Calculated properties

amorphous InGaZnO4 (cooled at 270 K/ps), O atom (bonded to 1 Ga and 3 Zn; 3.22 Å from the defect) at an O vacancy holding one H (charge -1; as H on metal; the missing O was bonded to 2 In and 1 Ga; nearest metals Zn at 1.5 Å, In at 1.9 Å, Zn at 2.1 Å, Zn at 2.6 Å and Ga at 3.0 Å)
functional: HSE06 on r2SCAN geometries
remark: such values missed their lab check; a learned potential made the glass; metals trap two of the electrons, and in HSE06 such forms are almost never as stable as charge +1; includes a lasting rearrangement of the glass
nuclear quadrupole coupling constant C_Q of ¹⁷O: -2.45 MHz